DFT results

orthorhombic Pd2AgAs (space group Cmcm, no. 63)
functional: r²SCAN
interband ε2 (0.5 eV): 64
interband ε2 (0.75 eV): 51
interband ε2 (1 eV): 36
interband ε2 (1.25 eV): 26
interband ε2 (1.5 eV): 21
interband ε2 (2 eV): 17

tetragonal Ca2NiRh3Ga4 (space group P-4m2, no. 115)
functional: r²SCAN
interband ε2 (3 eV): 9.2
interband ε2 (5 eV): 4.3

In2Sn (space group R-3m)
functional: r²SCAN
interband ε2 (3 eV): 5.5
interband ε2 (5 eV): 1.6

cubic Rh6In2N (space group Fm-3m, no. 225)
functional: r²SCAN
interband ε2 (3 eV): 17
interband ε2 (5 eV): 8.3